Ta₂NbMoB₄ [No. 38], Heᵢ⁰ defect, 24-atom cell / LDA / D(E) averaged from about 0.4 eV below to about 0.4 eV above E_F 0.357 states/eV per atom
InBSb₂ [No. 156] / r2SCAN+rVV10 / D(E) averaged from about 0.4 eV below to about 0.4 eV above E_F 0.223 states/eV per atom
Heusler MnCo2Si [Fm-3m] / r²SCAN / D(E) averaged from about 0.4 eV below to about 0.4 eV above E_F 0.303 states/eV per atom / spin polarization near the Fermi level 85.84 % / largest local magnetic moment (spin contribution) 3.153 μ_B [experiment: ordered moment = 3.57 μB (Heusler, for Mn)]
Hf5TiC6 [P4/mmm] / r2SCAN-L / D(E) averaged from about 0.4 eV below to about 0.4 eV above E_F 0.137 states/eV per atom
Ba₄Mg₃ZnGe₄ [No. 44] / rev-vdW-DF2 / D(E) averaged from about 0.4 eV below to about 0.4 eV above E_F 0.325 states/eV per atom
NbSi3C4 [Pm], N substituting for C (site 1 of 8), 1 in 16 / PBEsol / D(E) averaged from about 0.4 eV below to about 0.4 eV above E_F 0.246 states/eV per atom
Mg₁₁InY₁₆Ga₄ [No. 139] / r2SCAN+rVV10 / D(E) averaged from about 0.4 eV below to about 0.4 eV above E_F 0.772 states/eV per atom
MgLaPt2Al2 [P-3m1], Mn substituting for Mg, 1 in 6 / r²SCAN / D(E) averaged from about 0.4 eV below to about 0.4 eV above E_F 0.526 states/eV per atom / spin polarization near the Fermi level -3.64 % / net spin magnetisation per cell 3.619 μ_B / largest local magnetic moment (spin contribution) 3.883 μ_B
NbCuSe₂ [No. 186], Cuᵢ⁰ defect, 32-atom cell / optB88-vdW / D(E) averaged from about 0.4 eV below to about 0.4 eV above E_F 0.241 states/eV per atom
Sc6SbS4 [P21/m] / r2SCAN+SOC / D(E) averaged from about 0.4 eV below to about 0.4 eV above E_F 0.586 states/eV per atom
Nb₆TaMo [No. 63] / SG4 / D(E) averaged from about 0.4 eV below to about 0.4 eV above E_F 1.229 states/eV per atom / alloy formation enthalpy from the I4/mmm parent compounds Nb₃Mo and Nb₃Ta 1.813 meV/atom
Nb₂NiAl₃ [No. 194] / HSE06 (remark: doubtful: the average over energy may be far from the value at the Fermi level itself, and can even change the other way) / D(E) averaged from about 0.4 eV below to about 0.4 eV above E_F 0.315 states/eV per atom
TaPt [No. 51], Pt_Ta⁰ defect (site 1 of 2), 24-atom cell / PBEsol / D(E) averaged from about 0.4 eV below to about 0.4 eV above E_F 0.621 states/eV per atom
Mg₄Bi₃ [No. 220], Mg_Bi⁰ defect, 28-atom cell / PBEsol / D(E) averaged from about 0.4 eV below to about 0.4 eV above E_F 0.355 states/eV per atom
LaZr₇Si₄ [No. 5], middle pair / r2SCAN+SOC / D(E) averaged from about 0.4 eV below to about 0.4 eV above E_F 0.628 states/eV per atom / pair binding energy (negative = bound) -0.199 eV
HfPdGa [P-62c] / r2SCAN+rVV10 / D(E) averaged from about 0.4 eV below to about 0.4 eV above E_F 0.366 states/eV per atom
ZrTiTe₄ [No. 10], In_Zr defect, 1 in 4 / HSE06 / D(E) averaged from about 0.4 eV below to about 0.4 eV above E_F 0.210 states/eV per atom
SrRuCuO₅ [No. 15], Ru_Cu⁰ defect, 32-atom cell / optB88-vdW / D(E) averaged from about 0.4 eV below to about 0.4 eV above E_F 0.677 states/eV per atom
CaMgCu [No. 157], Caᵢ⁰ defect, 27-atom cell / HSE06 / D(E) averaged from about 0.4 eV below to about 0.4 eV above E_F 0.483 states/eV per atom
moncheite (platinum ditelluride), Ta_Pt defect, 1 in 9 / r²SCAN (remark: doubtful: it relaxed to a cell whose proportions differ from the given one's by over 8%) / D(E) averaged from about 0.4 eV below to about 0.4 eV above E_F 0.378 states/eV per atom
ZnSn₂ [No. 140], Mg_Zn defect, 1 in 8 / PBEsol / D(E) averaged from about 0.4 eV below to about 0.4 eV above E_F 0.434 states/eV per atom
Mg2Ga9Al [P4/mmm], Si substituting for Ga (site 1 of 4), 1 in 18 / r²SCAN / D(E) averaged from about 0.4 eV below to about 0.4 eV above E_F 0.361 states/eV per atom
YCoIn₅ [No. 123], In_Y⁰ defect, 28-atom cell / v2-sregTM / D(E) averaged from about 0.4 eV below to about 0.4 eV above E_F 0.478 states/eV per atom
perovskite LiNiH₃ / M11-L / D(E) averaged from about 0.4 eV below to about 0.4 eV above E_F 0.171 states/eV per atom
La2Pd4Ga3Al [P-4m2], neutral Ga vacancy (4-fold site), 30-atom cell / r²SCAN / D(E) averaged from about 0.4 eV below to about 0.4 eV above E_F 0.658 states/eV per atom
ZrWGe [No. 62] / vdW-DF3-opt1 / D(E) averaged from about 0.4 eV below to about 0.4 eV above E_F 0.432 states/eV per atom
NiZrP2 [P4/nmm], B substituting for P (8-fold site), 1 in 16 / r²SCAN / D(E) averaged from about 0.4 eV below to about 0.4 eV above E_F 0.581 states/eV per atom
ZrWMo₂S₈ [No. 187], Se_S defect (site 1 of 4), 1 in 24 / r2SCAN+SOC (remark: doubtful: the cells may differ in a second way, such as a distortion that only some of them made, so their differences needn't come from the stated change) / D(E) averaged from about 0.4 eV below to about 0.4 eV above E_F 0.124 states/eV per atom
Y₂Pd₅Cu₅ [No. 47], Zr_Y defect (18-fold site), 1 in 4 / HISS / D(E) averaged from about 0.4 eV below to about 0.4 eV above E_F 0.290 states/eV per atom
TbCu4In [F-43m], Sc substituting for Tb, 1 in 4 / r²SCAN / D(E) averaged from about 0.4 eV below to about 0.4 eV above E_F 0.273 states/eV per atom / spin polarization near the Fermi level -35.27 % / net spin magnetisation per cell 18.1 μ_B / largest local magnetic moment (spin contribution) 5.853 μ_B
Mo₂Al₂B₇C [No. 42], close pair / SG4 / D(E) averaged from about 0.4 eV below to about 0.4 eV above E_F 0.278 states/eV per atom
CsCl-type LaAg / optB88-vdW / D(E) averaged from about 0.4 eV below to about 0.4 eV above E_F 1.172 states/eV per atom